Within transition-state theory on HSE06-D3(BJ)//r²SCAN+rVV10 (no better than guessing on published processes), the initial uptake of SiCl4 with no inhibitor on Si0.5Ge0.5(100)-(2×1), with one H on each dimer atom versus amorphous SiO2 with 4.1 OH per nm² (precursor at 10 Pa) (remark: r2SCAN+rVV10 missed its lab check on sticking probabilities; first steps on ideal surfaces, not a film's selectivity; one patch of a glass that a learned potential made; the limits are for a further step that takes 1 s or no time; the reference surface relaxed to a lower form; the slab has a lower form; this approach missed its lab check on selectivity) is found to have a lower bound on the uptake rate ratio of hydrogen-terminated SiGe to SiO$_{2}$ at 400 °C (in orders of magnitude) of -5.6, a lower bound on the uptake rate ratio of hydrogen-terminated SiGe to SiO$_{2}$ at 500 °C (in orders of magnitude) of -4.7, a lower bound on the uptake rate ratio of hydrogen-terminated SiGe to SiO$_{2}$ at 600 °C (in orders of magnitude) of -4.1, an upper bound of the log10 uptake rate on hydrogen-terminated SiGe relative to SiO$_{2}$ at 400 °C of -3.0, an upper bound of the log10 uptake rate on hydrogen-terminated SiGe relative to SiO$_{2}$ at 500 °C of -2.5 and an upper bound of the log10 uptake rate on hydrogen-terminated SiGe relative to SiO$_{2}$ at 600 °C of -2.1.